Co3PtCu3 [R3m] by EAM (force field) → shear modulus (Hill average) 52.08 GPa, Young's modulus (Hill average) 139.7 GPa, elastic constant C11 237.6 GPa, elastic constant C12 114.3 GPa, elastic constant C13 89.28 GPa, elastic constant C33 259.3 GPa
rhombohedral Te3As4 [R-3m], -1.2% biaxial strain in the (0001) plane by r2SCAN+D3(BJ) → strain normal to the (0001) plane 1.927 %
rhombohedral Ga5InBSb7 [R3m] by GGA-PBEsol → energy of formation 0.05 eV/atom
Y2Ni4AlSi3 [P-4m2], -0.8% biaxial strain in the (001) plane by r²SCAN → strain normal to the (001) plane 0.852 %
cubic Cs2KTiF6 (cesium potassium titanium fluoride) [Fm-3m] by vdW-DF-cx → net moment 0.10 μB/atom
Cd2Be4Se3Te3 [P3m1], +2.4% biaxial strain in the (0001) plane, other dimensions held by GAM → computed band gap 0.56 eV
MgInGaTe4 [I-4] by r²SCAN → computed smallest direct gap 1.692 eV
tetragonal Sn2GeSiO8 [I-4] by PBE0@PBE → computed band gap 4.16 eV
monoclinic WV2O6 (tungsten vanadium oxide) [C2] by HSE (remark: not the ground state; doubtful) → computed band gap 0.65 eV
orthorhombic Mo-Ru-Ni compound MoRu3Ni2 [Amm2], -1% uniaxial strain along [100] by HSE → computed band gap 0.00 eV
Pd6SiC2 [P-6] by r²SCAN → density 9.904 g/cm³, mean distance to the nearest neighbour 2.182 Å, lattice constant a 6.786 Å, lattice constant c 2.903 Å, mean distance from the Pd site to its 2 nearest neighbours 2.149 Å
orthorhombic Ni-Ag-Pt compound Ni2AgPt4 [Imm2] by GGA-PBEsol → energy of formation 0.03 eV/atom